cubic ZnMn$_2$Se$_4$ (Fd$\bar{3}$m, No. 227)
functional: r2SCAN
mean Bader basin volume (Zn): 15.1 Å³
mean Bader basin volume (Mn): 11.2 Å³
mean Bader basin volume (Se): 28.4 Å³

UCo2 (Fd-3m)
functional: r2SCAN
mean Bader basin volume (U): 17.7 Å³
mean Bader basin volume (Co): 11.5 Å³

O3-type NaCrS$_2$
functional: r2SCAN
mean Bader basin volume (Na): 8.9 Å³
mean Bader basin volume (Cr): 9.8 Å³
mean Bader basin volume (S): 26.4 Å³

cubic Ba$_2$IrAgZn$_6$ (Fm$\bar{3}$m, No. 225)
functional: r2SCAN
mean Bader basin volume (Ba): 28.7 Å³
mean Bader basin volume (Ir): 26.6 Å³
mean Bader basin volume (Ag): 23.6 Å³
mean Bader basin volume (Zn): 21.7 Å³

orthorhombic Mg$_2$Co$_3$Ga$_4$ (Fmmm, No. 69)
functional: r2SCAN
mean Bader basin volume (Mg): 5.9 Å³
mean Bader basin volume (Co): 15.4 Å³
mean Bader basin volume (Ga): 18.7 Å³

tetragonal K$_2$PtI$_2$Br$_4$ (I4/mmm, No. 139)
functional: r²SCAN+rVV10
mean Bader basin volume (K): 23.2 Å³
mean Bader basin volume (Pt): 16.7 Å³
mean Bader basin volume (I): 43.5 Å³
mean Bader basin volume (Br): 35.9 Å³

Ba2CaSi2O6 (R-3m)
functional: r2SCAN
mean Bader basin volume (Ba): 26.7 Å³
mean Bader basin volume (Ca): 10.9 Å³
mean Bader basin volume (Si): 6.8 Å³
mean Bader basin volume (O): 17.2 Å³

orthorhombic K$_4$AtBr$_3$ (Cmmm, No. 65)
functional: r²SCAN+rVV10
mean Bader basin volume (K): 22.4 Å³
mean Bader basin volume (At): 63.0 Å³
mean Bader basin volume (Br): 49.7 Å³

orthorhombic La$_2$GeSb (Cmcm, No. 63)
functional: r²SCAN+rVV10
mean Bader basin volume (La): 25.0 Å³
mean Bader basin volume (Ge): 32.1 Å³
mean Bader basin volume (Sb): 42.5 Å³

MgInGa14 (Amm2)
functional: r2SCAN
mean Bader basin volume (Mg): 7.3 Å³
mean Bader basin volume (In): 22.5 Å³
mean Bader basin volume (Ga): 19.4 Å³

orthorhombic Bi$_3$GaTe$_6$ (Cmc2$_1$, No. 36)
functional: r²SCAN+rVV10
mean Bader basin volume (Bi): 27.5 Å³
mean Bader basin volume (Ga): 18.6 Å³
mean Bader basin volume (Te): 39.9 Å³

orthorhombic YMg$_4$Rh (Pmma, No. 51)
functional: r2SCAN
mean Bader basin volume (Y): 21.6 Å³
mean Bader basin volume (Mg): 14.2 Å³
mean Bader basin volume (Rh): 53.9 Å³

LiLa4RhO8 (Cmmm)
functional: r2SCAN
mean Bader basin volume (Li): 3.7 Å³
mean Bader basin volume (La): 18.2 Å³
mean Bader basin volume (Rh): 16.6 Å³
mean Bader basin volume (O): 14.0 Å³

Gd3Pt2Tl3 (P-62m)
functional: r2SCAN
mean Bader basin volume (Gd): 17.8 Å³
mean Bader basin volume (Pt): 26.8 Å³
mean Bader basin volume (Tl): 29.1 Å³

orthorhombic Y$_2$Zr$_{24}$O$_{51}$ (Pmm2, No. 25)
functional: r2SCAN
mean Bader basin volume (Y): 13.5 Å³
mean Bader basin volume (Zr): 9.9 Å³
mean Bader basin volume (O): 12.2 Å³

orthorhombic La$_3$Ir$_2$Pd$_2$Si$_4$ (Immm, No. 71)
functional: r2SCAN
mean Bader basin volume (La): 20.9 Å³
mean Bader basin volume (Ir): 21.9 Å³
mean Bader basin volume (Pd): 23.1 Å³
mean Bader basin volume (Si): 16.7 Å³

Hf3Ni7Si4 (C2/m)
functional: r2SCAN
mean Bader basin volume (Hf): 12.8 Å³
mean Bader basin volume (Ni): 12.7 Å³
mean Bader basin volume (Si): 13.8 Å³

SrPtAl (P213)
functional: r2SCAN
mean Bader basin volume (Sr): 20.7 Å³
mean Bader basin volume (Pt): 42.5 Å³
mean Bader basin volume (Al): 12.6 Å³

monoclinic Sr$_6$As$_2$PN (P2$_1$/c, No. 14)
functional: r²SCAN+rVV10
mean Bader basin volume (Sr): 21.8 Å³
mean Bader basin volume (As): 51.0 Å³
mean Bader basin volume (P): 41.2 Å³
mean Bader basin volume (N): 23.8 Å³

monoclinic NaAg$_2$ZnF$_6$ (P2$_1$/c, No. 14)
functional: r2SCAN
mean Bader basin volume (Na): 7.8 Å³
mean Bader basin volume (Ag): 16.5 Å³
mean Bader basin volume (Zn): 8.5 Å³
mean Bader basin volume (F): 13.3 Å³

monoclinic CaFe$_3$O(PO$_4$)$_3$ (P2$_1$/m, No. 11)
functional: r²SCAN+U
mean Bader basin volume (Ca): 12.4 Å³
mean Bader basin volume (Fe): 8.1 Å³
mean Bader basin volume (P): 2.8 Å³
mean Bader basin volume (O): 15.0 Å³

hexagonal Nb$_4$CuC$_2$S (P$\bar{6}$m2, No. 187)
functional: r2SCAN
mean Bader basin volume (Nb): 12.8 Å³
mean Bader basin volume (Cu): 18.2 Å³
mean Bader basin volume (C): 11.5 Å³
mean Bader basin volume (S): 17.9 Å³

Sr2Ir4InGe3 (P-4m2)
functional: r2SCAN
mean Bader basin volume (Sr): 17.1 Å³
mean Bader basin volume (Ir): 23.9 Å³
mean Bader basin volume (In): 17.1 Å³
mean Bader basin volume (Ge): 16.0 Å³

TlSc2IO8 (Cmmm)
functional: r2SCAN
mean Bader basin volume (Tl): 15.6 Å³
mean Bader basin volume (Sc): 8.7 Å³
mean Bader basin volume (I): 8.2 Å³
mean Bader basin volume (O): 13.5 Å³